DFT results

At the RS-DDH level, Li4Cl3Br (Pm-3m) shows a calculated largest spacing between adjacent energy levels near the Fermi level of 8.639 eV and a calculated energy gap between occupied and unoccupied states of 8.639 eV.
According to HSE, KCl has a calculated largest spacing between adjacent energy levels near the Fermi level of 6.439 eV and a calculated energy gap between occupied and unoccupied states of 6.439 eV. Experiment gives KCl (Fm-3m) a band gap of 8.4 eV (rocksalt).
According to AK13, neutral antisite Se on the Te sublattice (SeTe) in SrAl2Se2Te2 (Cccm, #66) (cell size N_atoms = 28) has a calculated largest spacing between adjacent energy levels near the Fermi level of 3.097 eV and a calculated energy gap between occupied and unoccupied states of 3.097 eV.
At the B3LYP+SOC level, HgZnSe2 (Pmn2_1, #31) shows a calculated largest spacing between adjacent energy levels near the Fermi level of 0.925 eV and a calculated energy gap between occupied and unoccupied states of 0.925 eV.
According to RS-DDH, a substitutional Bi impurity at the Zn site (BiZn) in ZnN6 (C2, #5) (on 1 of 6 sublattice sites) (remark: doubtful) has a calculated largest spacing between adjacent energy levels near the Fermi level of 3.122 eV.
According to HSE, Sn substituting for Zr (site 1 of 2) in BaSr3Zr4O12 (Pm) (1 in 8) has a calculated largest spacing between adjacent energy levels near the Fermi level of 5.326 eV and a calculated energy gap between occupied and unoccupied states of 5.326 eV.
At the HSE level, a substitutional Si impurity at the As site (SiAs) (site 1 of 2) in Al5As3Sb2 (Cm, #8) (on 1 of 15 sublattice sites) shows a calculated largest spacing between adjacent energy levels near the Fermi level of 1.138 eV and a calculated energy gap between occupied and unoccupied states of 0.000 eV.
At the HSE level, a neutral vacant O site (VO) (site 6 of 6) in CdSnO2 (Pm, #6) (cell size N_atoms = 24) shows a calculated largest spacing between adjacent energy levels near the Fermi level of 0.830 eV and a calculated energy gap between occupied and unoccupied states of 0.830 eV.